DFT results

Calculations on an additional S atom in a-Ti35Si22N43 (in one cell, at the highest saddle of the easiest endless path, with nearby atoms Ti 2.26, Ti 2.28, Ti 2.33, Ti 2.33, N 2.38, Ti 2.38 Å away, without zero-point energy) with RPBE on rescaled r²SCAN geometries (remark: not checked against measurements; a site's energy may be too low, if the glass itself settled; a most stable site has a host atom moved to another place, and a lower one may have been missed; for H in metallic glasses such barriers are mostly above the measured ones; a learned potential made the glass) yield an energy barrier to diffusion E_diff of 3.48 eV. With PBEsol on rescaled r²SCAN geometries, we obtain for the F–vacancy complex in cubic niobium in Im-3m (vacancies in equilibrium, under 1 bar each of HF and H2, if no compound forms) (remark: not checked against measurements) a common logarithm of the equilibrium F-to-host atom ratio in solid solution at 100 °C of -31.8, a common logarithm of the equilibrium F-to-host atom ratio in solid solution at 400 °C of -19.2 and a common logarithm of the equilibrium F-to-host atom ratio in solid solution at 800 °C of -13.2. Calculations on a Ti atom (in Cl3Ti; bonded to 3 Cl, and to 4 W of the surface) of the adsorbed product of the step TiCl4 → TiCl3* + Cl* on adsorbate-free W (110) facet (coverage 0.88 per nm²) with r²SCAN on r²SCAN+rVV10 geometries (remark: the product may have lower forms) yield a Bader atomic charge q(Ti) in the electronic ground state of 1.54 e, a QTAIM charge of Ti in the presence of the core hole, including the hole's charge of 1.16 e and an adsorbate's uptake of Bader electrons in response to core ionisation (overstates the charge transfer) of 1.27. Calculations on an ordered monolayer of the aminosilane C15H35NSi (O-H* + R-SiMe2(NMe2) → O-SiMe2R* + HNMe2, R = undecyl) on OH-terminated 4H-SiC(0001), one OH per outermost Si atom (2.44 molecules per nm², 1 per cell) with rev-vdW-DF2 (remark: this kind of calculation missed its lab check; on the hexagonally stacked one of this polytype's two terraces) yield a molecular layer thickness, taken as the vertical distance from the uncoated surface's top atom to the layer's top atom, H not counted of 8.8 angstrom. With PBEsol on HSE06 geometries, we obtain for a Mg_Si-C_Si pair in β-silicon nitride (charge -1, spin 1/2, about C1 symmetry, nucleus: Si with 4 N at 1.68 to 1.75 Å, 3.25 Å from the atom with the most spin) a Voronoi spin population of the atom of 0.007 electrons. Calculations on interstitial O near the interface of amorphous ZrO2 on amorphous Al2O3 (2.6 Å into the amorphous Al2O3 from interface 2, bonded to 2 Al + 1 O at charge +2, bonded to 3 Al at charge -2) with DFT-r2SCAN (remark: one site in one model; shallow levels aren't counted; the defect moves or rebonds away from this site; its depth differs with its charge) yield a thermodynamically stable charge state with EF at the valence band maximum of amorphous ZrO2 of 1 e and a stable charge q with the Fermi energy at the amorphous ZrO2 conduction-band edge of -2 e. With optB86b-vdW on r²SCAN geometries, we obtain for vacancy-mediated migration of K in cubic ruthenium monosilicide in Pm-3m (on Si's site, paired with a vacancy of Si) (remark: not checked against measurements; activation energies built on it missed their lab check) an activation energy for migration in three dimensions of 1.50 eV and a highest transition-state energy among the impurity hops, referenced to the ground-state impurity–vacancy complex of 1.32 eV. Calculations on the reactant complex of the gas-phase ligand exchange Ti(N(CH3)2)4 + SiH2Cl2 → TiH(N(CH3)2)3 + SiHCl2N(CH3)2 (singlet) with PW6B95-D3(BJ)//ωB97X-D3(BJ) (remark: not checked against measurements) yield a relative enthalpy at 298 K (vs. separated reactants) of -68.1 kJ mol⁻¹. Calculations on the W_Mo-C_i pair in cubic molybdenum in Im-3m (108-site supercell, 1.96 Å apart, sharing 4 host neighbours, C beside 5 Mo) with DFT-r2SCAN yield a minimum C-Mo distance of 1.94 angstrom. With DFT-HSE06, we obtain for Ga on Ta's site in Aurivillius-phase SrBi2Ta2O9 in Cmc21 a minimum Ga–O interatomic distance in charge state -2 of 1.93 angstrom and an off-center displacement of Ga (charge state -2) of 0.03 angstrom. With TASK, we obtain for N on Si's site with added H near the interface of SiO2 on Si(001) (model 3) (0.8 Å into the amorphous SiO2 from interface 1) (remark: one site in one model; one charge is only metastable; the same calculation in HSE06 missed its lab check) an Et − Ev (0/-1), Si of 1.13 eV. Calculations on Ga on Si's site next to interstitial Fe in diamond cubic Si in Fd-3m (in its lowest form at each charge) with DFT-HSE06 yield a ΔE^f (q = 0, hydrostatic, ΔV/V0 = -1.5%) of 74 meV, a ΔE^f (q = 0, hydrostatic, ΔV/V0 = +1.5%) of -72 meV, a change in defect formation energy at -2% biaxial strain in the (001) plane, most favorable orientation, charge state 0 of 120 meV, a change in defect formation energy at +2% biaxial strain in the (001) plane, most favorable orientation, charge state 0 of -125 meV, a ΔE_form (-1% strain, uniaxial stress ∥ [110], q = 0, most stable orientation) of 22 meV and a ΔE_form (+1% strain, uniaxial stress ∥ [110], q = 0, most stable orientation) of -35 meV. With DFT-r2SCAN, we obtain for Cl diffusion along the Rh(111)/Ti-terminated TiN(111) coincidence interface (matched at 16:13 surface cells, rotated by 13.9°, TiN strained by -0.4% and -0.4%) (remark: this method missed its lab check; an idealized interface) an energy penalty for substitutional occupancy by Cl relative to its most stable state there of 0.23 eV, a relative energy of the substitutional Cl–vacancy pair on Rh sites, referenced to the most stable Cl state there of 0.00 eV and an interstitial or interstitialcy Cl defect energy, with the most stable Cl state there as zero of 1.89 eV. With DFT-HSE06, we obtain for an O_i-Si_Hf pair in HZO in Pc (polar orthorhombic phase, Hf and Zr in alternate (001) planes, charge -1, spin 1/2, about C1 symmetry, nucleus: O with 2 Zr at 2.03 to 2.18 Å and 1 Hf at 2.12 Å, 4.57 Å from the atom with the most spin) (remark: this charge is never the stable one) a PAW-sphere p spin population of the atom of 0.015 electrons. With rev-vdW-DF2 on r²SCAN+rVV10 geometries, we obtain for the reaction Si-CH3 + H2S → Si-SH + CH4 of one molecule with one Si-CH3 bond in organosilica glass (SiCOH) with Si:CH3 = 3:1 (model composition Si30C10O55H30) (at one 1.84 Å bond picked for a low transition state, with the attacked Si bonded to 3 O and 1 C, and the leaving C to 3 H and 1 Si at angles of 111°, 111° and 111° to the bond) (remark: barely checked against measurements; the glass is a bond-switching model; probably about 0.2 eV too low, to judge by coupled cluster on molecules) a relative TS energy ΔETS (w.r.t. the gas-phase reactant and guest-free glass) of 2.00 eV and a reaction barrier measured from the molecule's most stable state beside the bond of 2.36 eV. With DFT-r2SCAN, we obtain for Hf on Ga's site next to interstitial O in β-Ga2O3 in C2/m (charge +1, on the Ga site with 6 O at 1.94 to 2.07 Å and the O site with 3 Ga at 1.84 to 1.94 Å, atom: Hf with 7 O at 2.03 to 2.18 Å, part of the defect) a ground-state q_Bader(Hf) of 2.65 e. With transition-state theory on r²SCAN+rVV10, we obtain for one Kr atom in glassy Sc2O3 (at one cell's bottleneck, in a ring of 5 Sc and 5 O atoms, centred 1.99 Å from the nearest atom of the undisturbed glass, closest contact Kr to O 2.43 Å) (remark: not checked against measurements; a learned potential made the glass; bonds of the glass change; a lower path may be missing; uncertain by an order of magnitude or more; a real film may be far more permeable) a log₁₀ gas permeability in mol·m/(m²·s·Pa), that cell, dilute limit, 25 °C of -110.5, a log₁₀ gas permeability in mol·m/(m²·s·Pa), that cell, dilute limit, 200 °C of -75.1 and a log₁₀ gas permeability in mol·m/(m²·s·Pa), that cell, dilute limit, 400 °C of -57.2. Calculations on t-phase (P42/nmc) HfO2 with an uncompensated O-vacancy concentration of 3.12% of O sites (clamped to the polar phase's (111) plane at 0% biaxial strain, in its own lowest orientation, Hf32O62 cell) with r²SCAN+rVV10 yield an average bond distance of O to its bonded neighbors of 2.134 angstrom. With DFT-PBEsol, we obtain for tetragonal ZrO2:Si,Ti (P42/nmc, 3.12% Si and 3.12% Ti relative to all cations) (stress-free, one quasi-random Zr30SiTiO64 cell) (remark: not checked against measurements) a min(apc, bpc, cpc) of 5.057 angstrom, an intermediate pseudo-cubic cell parameter of 5.060 angstrom and a longest edge of the pseudocubic cell of 5.188 angstrom. Calculations on a Ti_Zr-F_O pair in monoclinic zirconium dioxide in P2_1/c (in its lowest form at each charge) with DD-r²SCAN (remark: not checked against measurements) yield a lowest principal value of the defect elastic dipole, q = +1, Fermi energy at the valence-band maximum (expansion positive) of -12.8 eV, an intermediate principal component of the defect elastic dipole in charge state +1, Fermi energy at the valence-band maximum, positive for a defect that expands the host of -5.8 eV and a highest elastic dipole principal value for the defect with charge +1, Fermi level at the top of the valence band (expansion positive) of -4.8 eV. With HSE06 on r²SCAN geometries, we obtain for a Ga atom (bonded to 4 O; 3.91 Å from the defect) at an O vacancy with one H 2.6 Å away (charge -1; as H on metal; the missing O was bonded to 3 In; the metals nearest to the vacant site are In at 1.6 Å, In at 2.2 Å, In at 2.5 Å, In at 2.8 Å and Ga at 3.0 Å) in amorphous In-Ga oxide (In:Ga = 3:1) (remark: such values missed their lab check; a learned potential made the glass; it may ionize in a larger cell; metals trap two of the electrons, and in HSE06 such forms are almost never as stable as charge +1) a nuclear quadrupole coupling constant C_Q of ⁷¹Ga of 10.8 MHz. Calculations on the aqueous conversion of [VO2(C2H4O2)2(H2O)2]⁺ (distorted octahedral, singlet, ligand bound by 2 carboxyl O, protonated at carboxyl O ×2) to [VO(C2H3O2)2(H2O)2]⁺ (pentagonal bipyramidal, singlet, ligand bound by 4 carboxyl O) (balanced by liquid water; ligand, in any protonation state: acetate) with LC-ωPBE-D3(BJ)/SMD//B3LYP-D4 with no outer waters (remark: not checked against measurements) yield a ΔG° at 25 °C of 6.8 kJ mol⁻¹. Calculations on rocksalt-structured GaN with 8.33% of its cation sites taken by Be and 8.33% by Zr (stress-free, one quasi-random Ga40Be4Zr4N48 cell) with HSE06 on r²SCAN+rVV10 geometries (remark: the same calculation in r2SCAN+rVV10 missed its lab check) yield an energy difference from the wurtzite phase, E − E_wurtzite of 751.3 meV per formula unit. Calculations on the Ge_P defect in indium phosphide (charge 0, spin 1/2, about C1 symmetry, nucleus: In with 3 P at 2.56 to 2.57 Å and 1 Ge at 2.57 Å, 2.57 Å from the atom with the most spin) with DFT-HSE06 (remark: sensitive to the k-mesh; the isotropic part lacks core polarization) yield a smallest-magnitude principal value of the ¹¹⁵In hyperfine tensor of -97.7 MHz, an intermediate-magnitude principal value of the ¹¹⁵In hyperfine tensor of -98.9 MHz and a principal ¹¹⁵In hyperfine coupling constant of largest magnitude of -103 MHz. With HISS, we obtain for a Ge dangling bond (backed by two Si and one Ge) with N in place of the Ge near the interface of SiO2 on relaxed Si0.5Ge0.5(001) (1.4 Å into the Si0.5Ge0.5 from interface 1) (remark: one site in one model; one charge is only metastable; the same calculation in HSE06 missed its lab check) a 0/-1 CTL relative to the Si0.5Ge0.5 VBM of 1.39 eV and a -1/-2 CTL relative to the Si0.5Ge0.5 VBM of 1.45 eV. With r²SCAN+rVV10//rev-vdW-DF2, we obtain for I transfer from Al(CH3CH(CH2)CH3)I* to the Al-terminated D023-ZrAl3(110) surface, forming Al(CH3CH(CH2)CH3)* + I* (remark: the same calculation in rev-vdW-DF2 missed its lab check) an activation energy (Ea) relative to the adsorbed reactant state of 0.03 eV. Calculations on In at the Σ11 (332)[1-10] symmetric tilt grain boundary of fcc Cu (most stable site, one solute atom per 1.20 nm²) with DFT-r2SCAN yield a d_min(In-Cu) at the In solute of 2.60 angstrom, an In solute charge from Bader analysis of 0.44 e and a Voronoi atomic volume of segregated In of 14.3 Å^3. With DFT-r2SCAN, we obtain for Ga on As's site next to O on As's site in zinc-blende GaAs in F-43m (charge +1, atom: O with 3 Ga at 1.98 to 2.01 Å, part of the defect) (remark: the ground state's spin is unsure) a ground-state q_Bader(O) of -1.17 e. Calculations on a V_Al-Sc_Al pair in aluminum nitride (charge 0, spin 3/2, about Cs symmetry, nucleus: Sc with 4 N at 2.00 to 2.11 Å, part of the defect, 4.44 Å from the atom with the most spin) with r²SCAN on HSE06 geometries (remark: transition-metal guests' couplings missed their lab check) yield a ⁴⁵Sc isotropic hfc constant of -4.27 MHz and a b(⁴⁵Sc) (where A∥ = a + 2b) of 1.18 MHz. With DFT-PBEsol, we obtain for Pd_5 on hydroxylated monoclinic HfO2(-111), terminal OH density 2.3 nm⁻², bridging OH density 2.3 nm⁻² (lowest form found, unreacted with the surface) (remark: the same calculation in r2SCAN+rVV10 missed its lab check; a cluster reacted with the surface in this method) a −E_form per atom of the adsorbed cluster, relative to isolated adatoms (positive = stable) of 0.18 eV, an excess energy per atom relative to the bulk metal of 1.59 eV, an average energy per atom needed to remove all atoms of the cluster from the surface to vacuum as free atoms of 2.86 eV and a splitting energy into 3-atom + 2-atom adsorbed clusters of 1.90 eV. With DFT-r2SCAN, we obtain for Pt-for-Ti substitution in amorphous Ru50Ti50 (mean over sites) (remark: not checked against measurements; a learned potential made the glass; only 1 site gave a value; sites were chosen for an easy hop of the host's atom) an energy gained on bringing a Ti vacancy from far away to a neighbouring site of 0.16 eV and a migration energy for exchange with a neighbouring Ti vacancy of 1.20 eV. With r²SCAN with semicore states, we obtain for an O atom (bonded to 2 In and 1 Ga at 1.87 to 2.16 Å) in non-crystalline In–Ga–Zn oxide with [In]:[Ga]:[Zn] = 1:1:2 (defect-free, quenched sample 8) (remark: such values missed their lab check; a learned potential made the glass) an oxygen-17 quadrupolar coupling C_Q of 5.16 MHz.